MnZnNi4O8 [F-43m]
functional: DFT-r2SCAN
maximum local spin moment: 3.850 μB

Ba2Sc2NiO6 [#107]
functional: DFT-r2SCAN
maximum local spin moment: 1.650 μB

LuFe2O4 [R-3m], spins alternating (10-10) planes
functional: DFT-r2SCAN
maximum local spin moment: 3.492 μB

SrCo2V2O8 [#148]
functional: DFT-r2SCAN
maximum local spin moment: 2.630 μB